Simulation summary

amorphous InGaZnO4 (cooled at 3 K/ps), O atom (bonded to 1 In, 1 Ga and 1 Zn; 3.89 Å from the defect) at an O vacancy holding one H (charge +1; as H on metal; the missing O was bonded to 1 In, 1 Ga and 2 Zn; nearest metals Zn at 1.8 Å, In at 2.2 Å, Zn at 2.3 Å, Zn at 3.0 Å and Ga at 3.1 Å) by LAK on r2SCAN geometries (remark: such values missed their lab check; a learned potential made the glass) => ¹⁷O quadrupolar coupling constant C_Q 4.64 MHz